Na5InSe4 (space group P21/m); vdW-DF-cx; hole eff. mass (directional harmonic avg.) 0.509 m_e
Ta₂SnCaO₇ (space group Imma); SCAN; hole eff. mass (directional harmonic avg.) 0.925 m_e
MoCrW₂O₁₂ (space group Pmm2); PBEsol (remark: doubtful); hole eff. mass (directional harmonic avg.) 1.601 m_e
WSSe (space group P3̄m1), two-dimensional crystal, layer count 4; LDA; hole eff. mass (directional harmonic avg.) 0.713 m_e
GaInCdS₄ (space group Ama2); LDA; hole eff. mass (directional harmonic avg.) 0.561 m_e
Ti₂SnZrPb₂Sr₂O₁₂ (space group I4mm); PBEsol+U (remark: doubtful); hole eff. mass (directional harmonic avg.) 1.539 m_e
TiSiCO₆ (space group P2); PBEsol+U (remark: doubtful); hole eff. mass (directional harmonic avg.) 1.961 m_e
InScO₃ (space group R3c); LDA; hole eff. mass (directional harmonic avg.) 1.678 m_e
NbTa₃Al₄O₁₆ (space group Immm); mBJ; hole eff. mass (directional harmonic avg.) 1.878 m_e
GeSn₂N₄ (space group P2₁/m); PBEsol (remark: doubtful: two programs disagree under PBEsol); hole eff. mass (directional harmonic avg.) 4.101 m_e
Si₅C₇ (space group P1); PBE; hole eff. mass (directional harmonic avg.) 0.358 m_e; arithmetic mean of the Voigt and Reuss shear moduli 155.1 GPa; modulus of elasticity (Hill average) 365.4 GPa; frequency of the highest optical mode at Γ in the computed cell 997.3 cm^-1; ΔE_mix vs. P43212 Si and P43212 C 116 meV per atom; Voigt-Reuss-Hill Poisson ratio ν_VRH 0.178
β-lead(II) oxide (space group Pbcm), two-dimensional crystal, 1 ML; PBE+D3(BJ); hole eff. mass (directional harmonic avg.) 1.386 m_e